the aqueous cleavage of the Ga-As bond of Ga(OH)2(H2O)-AsH2 (a cluster model of GaAs) by H3PO4, 6 further explicit waters, etchant at 1 mol/L, a path on which the metal first binds the new group | PBE0-D3(BJ)/SMD//B3LYP-D4 (remark: this method missed its lab check; the metal has fewer neighbors than in many solids, so may react far more easily than its film; the metal may hold too few waters; ωB97M-V's barriers on metals are below measured ones) | Δ‡G at 25 °C (greatest increase from the reactants or any preceding local minimum) 73.5 kJ/mol | log10 k (Eyring, per bond, k in s⁻¹, 25 °C, 1 M etchant) -0.1
Pt3Ti (space group Pm-3m), antiphase domain boundary on (111), with a shift of 1/2[1-10] | DFT-r2SCAN (remark: this method missed its lab check) | fault energy per unit area 249 mJ/m²
niobium phosphide (space group I41md) | DFT-r2SCAN (remark: not checked against measurements) | bulk Sharvin conductance per unit area in the [110] direction at room temperature 0.0661 ×10¹⁵ S/m²
amorphous phase of InGaZnO4 (270 K/ps quench), O atom (bonded to 4 In; to 3 In without the defect; 3.07 Å from the defect) at an O vacancy holding one H (charge +1; as H on metal; the missing O was bonded to 1 In, 1 Ga and 2 Zn; nearest metals Zn at 1.6 Å, In at 2.2 Å, Zn at 2.6 Å, Ga at 3.1 Å and In at 3.4 Å) | DFT-r2SCAN (remark: such values missed their lab check; a learned potential made the glass; includes a lasting rearrangement of the glass) | C_Q (e²qQ/h) of ¹⁷O 3.07 MHz | electric-field-gradient (EFG) asymmetry η 0.85
reaction [Zn(H2O)6]²⁺ + CH3S⁻ ⇌ [Zn(CH3S)(H2O)4]⁺ + 2 H2O in aqueous solution, ligand, in any protonation state: methanethiolate | ωB97M-V/SMD//B3LYP-D4 with 12 explicit outer waters plus a DLPNO-CCSD(T) correction found without them (remark: the same calculation in ωB97M-V/SMD missed its lab check; the method's mean absolute error on like measurements is 2.3 log units; a structure keeps a stray imaginary mode) | log10 K_assoc at T = 25 °C 8.8
V_O with H and F added, near the amorphous Al2O3/amorphous InGaZnO4 interface, 0.2 Å into the amorphous InGaZnO4 from interface 1 | DFT-HSE06 (remark: one site in one model; shallow levels aren't counted) | Fermi-level-independent charge state in the band gap of amorphous InGaZnO4 2 e
m-hafnium dioxide, V_O–Sn_Hf center, charge +2, on the O site with 3 Hf at 2.04 to 2.14 Å | DFT-r2SCAN | Bader charge on a single O atom at 1.8 Å from the defect centre -1.34 e | Bader charge on a single O atom at 2.0 Å from the defect centre -1.29 e | Bader charge on a single O atom at 2.1 Å from the defect centre -1.29 e | Bader charge on a single O atom at 2.5 Å from the defect centre -1.34 e | Bader charge on a single O atom at 2.7 Å from the defect centre -1.33 e | Bader charge on a single Hf atom at 2.9 Å from the defect centre 2.62 e
Rh-site Al at a CsCl-type RhAl asymmetrical GB (Σ75, (3 -4 0)/(2 -11 10), 52.2°), lowest arrangement found, 3.01 antisite atoms per nm² | LAK + Landauer transport (remark: the same calculation in r2SCAN missed its lab check on pure metals' clean boundaries; includes any change in the boundary's own structure) | Δγ_GB (specific resistance change from the clean GB) -0.66 fΩ m²
Ta4N3 (space group I4/mmm), Mo solute, an ordered alloy, rich limits set by the pure elements or spontaneous vacancies, ignoring other compounds | DFT-r2SCAN (remark: this method missed its lab check) | activation energy for Ta-vacancy-mediated diffusion at equilibrium under Ta-rich conditions, referenced to the most stable site 4.88 eV | activation energy for Ta-vacancy-mediated diffusion at equilibrium under N-rich conditions, referenced to the most stable site 4.60 eV
the reaction 1.321 NbSi2(s) + NbF5(g) → 0.4643 Nb5Si3(s) + 5/4 SiF4(g) | rev-vdW-DF2 (remark: this method missed its lab check, putting depositions too far uphill) | ZPE-uncorrected reaction energy (electronic energies only) -1.81 eV | free energy of reaction, ΔG_r, at 200 °C and a partial pressure of 1 bar for each gas -1.79 eV | free energy of reaction, ΔG_r, at 300 °C and a partial pressure of 1 bar for each gas -1.79 eV | free energy of reaction, ΔG_r, at 400 °C and a partial pressure of 1 bar for each gas -1.80 eV
C-doped Ru(0001)/bcc Ta(110) coincidence interface, one solute atom per 0.76 nm², matched at 6:5 surface cells, rotated by 19.5°, Ta strained by 0.2% and -1.8% | DFT-r2SCAN (remark: not checked against measurements; an idealized interface, with no sites tried inside the Ta; the conductor would break within itself first) | E_seg^FS, interstitial solute from bulk Ru to the Ru fracture surface (negative = bound) -1.70 eV
tetragonal (P42/nmc) ZrO2 with Si on 6.25% of the cation sites and uncompensated vacancies on 1.56% of the O sites, stress-free, one quasi-random Zr30Si2O63 cell | DFT-PBEsol (remark: the same calculation in r2SCAN+rVV10 missed its lab check) | energy relative to the polar o-phase (Pca2_1) -29.5 meV per formula unit
reaction Si(OH)(CH3)(OSiH3)2 + HF → CH4 + SiF(OH)(OSiH3)2 in aqueous solution, undissociated molecules at 1 mol/L in pure water, no explicit solvent | LC-ωPBE-D3(BJ)/SMD//B3LYP-D4 (remark: checked against only a few measurements; the continuum hydrates HF too weakly) | free energy of reaction ΔG_r (T = 25 °C) -120.8 kJ/mol
the reaction Ir(PF3)3* → Ir(PF3)2* + PF3* on Al/Ir-terminated IrAl(110) | r2SCAN+rVV10//rev-vdW-DF2 (remark: this method puts whole depositions too far uphill) | energy of reaction with all species adsorbed separately -1.08 eV
TiSi2 (space group Cmcm), C on Si's site, the 4c Si site whose nearest neighbor is Si at 2.51 Å | DFT-r2SCAN (remark: another form has nearly the same energy) | Ω_rel (supercell size: 216 sites) -6.0 Å3 | distance from the point-defect atom to the closest silicon atom 2.08 angstrom | off-centre displacement of the C defect atom from its site 0.39 angstrom | QTAIM charge of the C defect atom -1.66 e
Mo at the symmetric [1-210] tilt grain boundary with (10-12) boundary plane in hcp Ru, one solute atom per 0.69 nm² | DFT-r2SCAN (remark: not checked against measurements) | solute energy at the most stable free-surface site on either side of the fracture, relative to substitutional solution in bulk Ru (negative = segregates) -0.35 eV